Formula, System, Method, Remark, Result
dissociation step *Al(CH3)2Cl2 → *Al(CH3)Cl2 + *CH3 on the Al-terminated (001) facet of theta-phase CuAl2, -, harmonic transition-state theory on rev-vdW-DF2, this method missed its lab check on barriers, "log10 of the forward rate constant in s⁻¹ (200 °C) 5.2; log10 of the forward rate constant in s⁻¹ (300 °C) 6.4; log10 of the forward rate constant in s⁻¹ (400 °C) 7.2; log10 of the backward rate constant in s⁻¹ (300 °C, per site at unit coverages) 4.8"
amorphous InGaZnO4 (cooled at 3 K/ps), "O atom (bonded to 1 Ga and 3 Zn; 3.72 Å from the defect) at interstitial H (charge +1; as a hydroxyl; nearest metals Zn at 2.4 Å, In at 2.6 Å, In at 2.7 Å, In at 2.8 Å and In at 2.8 Å)", LAK on r2SCAN geometries, such values missed their lab check; a learned potential made the glass, quadrupole coupling C_Q of ¹⁷O 3.10 MHz
gaseous InCl3(AsH3), name: (arsine)trichloroindium, B2GP-PLYP-D3(BJ)//ωB97X-D3(BJ), not checked against measurements; DFT may falsely share the charge between the ion's pieces, adiabatic ionization energy (the cation is in loosely held pieces) 9.57 eV
wurtzite Al0.67Sc0.33N with Ca on 12.5% of the cation sites and compensating vacancies on 4.17% of the N sites, "stress-free, one quasi-random Al26Sc16Ca6N46 cell, single domain", r2SCAN+rVV10, not checked against measurements; linear only in small strains, "piezoelectric constant e33 3.11 C/m²; piezoelectric constant e31 -0.65 C/m²; piezoelectric constant e15 -0.26 C/m²; piezoelectric constant e31,f of a clamped film -3.10 C/m²"
gaseous InF2I, name: difluoroiodoindium, ωB97M-V without VV10//ωB97X-D3(BJ), -, dipole moment 2.70 D
gas-phase PH3⁺ formation via e⁻ + LaCl3(PH3) → LaCl3 + PH3⁺ + 2e⁻, -, ωB97M-V//ωB97X-D3(BJ), not checked against measurements, thermochemical threshold energy at 0 K 10.48 eV
a free-standing (111) film of 5 cation layers cut from monoclinic (P21/c) HfO2, with 2 × (O replaced by 2 F) on each face per 49 Å² cell, r2SCAN+rVV10, the same calculation in HSE06 missed its lab check; the k-mesh can miss a band edge, "ionisation energy (from the bulk band edge, mean of both faces) 8.55 eV"
amorphous In-Ga-Zn oxide (In:Ga:Zn = 1:2:1), "O atom (bonded to 1 Ga and 2 Zn; 2.91 Å from the defect) at an O vacancy holding one H (charge -1; as H on metal; the missing O was bonded to 3 Ga; nearest metals In at 1.6 Å, Zn at 1.7 Å, In at 2.6 Å, Ga at 2.7 Å and Zn at 3.9 Å)", LAK on r2SCAN geometries, "such values missed their lab check; a learned potential made the glass; metals trap two of the electrons, and in HSE06 such forms are almost never as stable as charge +1", quadrupole coupling C_Q of ¹⁷O 3.56 MHz